Simulation summary

Q: What does DFT (r2SCAN) give for a single H atom inserted into amorphous Ta4N (single cell, highest saddle point on the lowest-barrier percolation path, Ta neighbors at 1.89, 1.90 and 1.92 Å) (remark: a learned potential made the glass)?
A: The imaginary mode frequency of H, lowest of three, host atoms frozen is 615 1/cm, the H local vibrational mode (LVM) frequency (middle of three, fixed host) is 1196 1/cm and the hydrogen vibrational wavenumber in the fixed host (highest of three modes) is 1704 1/cm.

Task: estimate the DFT (r2SCAN) result for an extra H atom in amorphous Ru37Ta37N26 (in one cell, at the highest saddle of the easiest endless path, with nearby atoms Ru 1.68, Ru 1.69, Ta 1.89 Å away) (remark: a learned potential made the glass).
Answer: imaginary mode frequency of H, lowest of three, host atoms frozen 695 1/cm, H local vibrational mode (LVM) frequency (middle of three, fixed host) 1630 1/cm and hydrogen vibrational wavenumber in the fixed host (highest of three modes) 1792 1/cm